Calculated properties

* Au$_3$CuSn$_4$ (space group P2/m), under uniaxial strain of -1% in the [001] direction: DFT (r2SCAN) cell length a 5.471 Å, unit-cell parameter b 4.359 Å, lattice constant c 7.344 Å, density 10.71 g/cm3, average nearest-neighbour interatomic distance 2.745 Å, shortest center-to-vertex distance in the Sn coordination polyhedron 2.753 Å
* In$_3$Al$_2$GaN$_6$ (space group P31m): DFT (PBEsol) cell length a 5.755 Å, lattice constant c 5.465 Å, density 5.849 g/cm3, average nearest-neighbour interatomic distance 1.960 Å